First-principles data

Calculations on P4 Ru3 in P-6m2, hexagonal with r2SCAN+rVV10 yield a formation energy from the elements of -0.38 eV/atom.
Calculations on Al1 In1 O4 Sn1 in P21/c, monoclinic with r2SCAN+rVV10 yield a formation energy from the elements of -2.20 eV/atom.
With r2SCAN, we obtain for Ca3 P2 in P-3m1, trigonal a formation energy from the elements of -1.32 eV/atom. Experiment gives Ca3 P2 (phase not stated) a formation enthalpy of -120 kcal/mol.
With r2SCAN, we obtain for Ba1 Cr2 O4 in Fd-3m, cubic a formation energy from the elements of -2.43 eV/atom.